Simulation summary

With a mean-field microkinetic model on rev-vdW-DF2 (worse than guessing on published processes), we obtain for thermal ALD of Ru on Ru(0001) from Ru(dmpd)2, then O2, then H2 (doses: 10 Pa for 2 s then 100 Pa for 10 s then 100 Pa for 10 s, with 5 s purges, dmpd: 2,4-dimethylpentadienyl) (remark: this model missed its lab check; the model has no sink for the precursor's carbon, so any that stays limits growth; no growth of Ru; that may be false, as this functional puts deposition too far uphill) a net Ru growth per cycle (200 °C) of 0.080 atoms/nm².

Calculations on thermal ALD of RuSi on Ru/Si-terminated CsCl-type RuSi(110) from Ru(chd)(CO)3, then Si2H6 (doses: 10 Pa for 2 s then 100 Pa for 10 s, with 5 s purges, chd: 1,3-cyclohexadiene) with a mean-field microkinetic model on optB88-vdW//rev-vdW-DF2 (worse than guessing on published processes) (remark: this model missed its lab check; growth from the precursor alone may be false; the model has no sink for the precursor's carbon, so any that stays limits growth; unlimited, CVD-like growth from an endless supply of gas, off the film's composition, with solid C favoured) yield a net Ru growth per cycle (400 °C) of 5.0 atoms/nm² and a net Si growth per cycle (400 °C) of 7.4 atoms/nm².